Computed values

Crystal, Space group, System, Functional, Result
Dy2CdS4 (110) surface, Fd-3m, "top layer half a layer of Dy, then S", r2SCAN+rVV10, "surface relaxation Δz of the outer Dy atoms (relative to the slab center, outward positive) -0.16 angstrom"
ThCo, Cmcm, "(010) surface, ending in Th over Co", r2SCAN meta-GGA, "surface relaxation Δz of the outer Th atoms (relative to the slab center, outward positive) -0.01 angstrom"
LaRhSi (110) surface, P213, "top layer La, then LaRhSi", r2SCAN meta-GGA, "surface relaxation Δz of the outer La atoms (relative to the slab center, outward positive) -0.22 angstrom"
Sr3Fe2O8 (110) surface, C2/m, "top layer half a layer of Sr, then Sr and O", r2SCAN meta-GGA, "surface relaxation Δz of the outer Sr atoms (relative to the slab center, outward positive) -0.53 angstrom"